Calculated properties

Formula & Symmetry & System & Functional & Remark & Result \\
\hline
Hf$_2$TaMoSi$_2$(100) & No. 31 & 5.3 Å thick & r2SCAN+SOC & - & density of states within about 0.2 eV of the Fermi energy 0.795 states/eV per atom \\
TaNbFe$_2$B$_2$ & No. 38 & substitutional Ru impurity at the Fe site (next to 1 B, 4 Fe, 1 Nb and 4 Ta), 1 out of 10 & r²SCAN & - & density of states within about 0.4 eV of the Fermi energy 0.345 states/eV per atom; spin polarisation near the Fermi level -11.79 %; net magnetic moment of the simulation cell (spin only) 20.64 μ_B; maximum local spin moment 2.724 μ_B \\
ScNbSi & No. 129 & - & PBEsol & - & average volume per atom 18.0 Å³ per atom \\
wurtz-stannite Cu$_2$CdSiS$_4$ & - & substitutional Ga impurity at the Si site, 1 out of 4 & SevenNet-l3i5 (machine-learned potential) & - & energy of substitution 0.20 eV \\
ZrTaMo$_2$S$_8$ & No. 187 & substitutional As impurity at the S site (site 1 of 4), 1 out of 32 & MS0 & doubtful: it includes the strain energy of another functional's geometry & energy of substitution 2.51 eV \\
Sr$_2$CaI$_6$ & - & substitutional Se impurity at the I site (next to 2 Ca and 1 Sr) in a sheet, 1 out of 18 & r2SCAN+rVV10 & - & calculated largest gap near E$_F$ 2.881 eV; calculated HOMO-LUMO energy gap ΔE$_{HL}$ 1.302 eV \\
Sc$_6$CrTe$_2$ & No. 189 & substitutional I impurity at the Te site, 1 out of 6 & PET-OMAD-S (machine-learned potential) & - & energy of substitution 1.11 eV \\
NaAuGe & No. 44 & neutral missing Au atom, 24-atom supercell & HSE12 & - & density of states within about 0.4 eV of the Fermi energy 0.217 states/eV per atom \\